Computed values

At the r2SCAN ΔSCF on r2SCAN+rVV10 geometries level, a Xe atom (no bond to the surface) of reacted XeF2 (split into Xe (with no bond to the surface) and 2 × F (on Hf)) on hydroxylated monoclinic HfO2(001), with 7.6 bridging OH per nm² (coverage 0.95 per nm²) (remark: its lab check passed, but had no case like this; other products may be lower) shows a Xe 3d5/2 core ionization energy (relative to the vacuum level of the surface with no adsorbate, calibrated using one experimental peak) of 675.33 eV.